Computed values

- Al3Ni2 (P-3m1), Al-site W, Wyckoff position 1a of Al: RPBE (remark: not checked against measurements) formation energy relative to that of W's most stable site (extreme Ni-rich limit, where a native defect costs no energy) 1.12 eV, formation energy relative to that of W's most stable site (extreme Al-rich limit, where a native defect costs no energy) 1.72 eV, formation energy relative to that of W's most stable site (chemical potentials midway between their two extremes) 1.42 eV
- ScAl3 (Pm-3m), Sc-site W: PBEsol (remark: not checked against measurements) formation energy relative to that of W's most stable site (extreme Al-rich limit, where a native defect costs no energy) 0.00 eV, formation energy relative to that of W's most stable site (extreme Sc-rich limit, where a native defect costs no energy) 1.80 eV, formation energy relative to that of W's most stable site (chemical potentials midway between their two extremes) 0.12 eV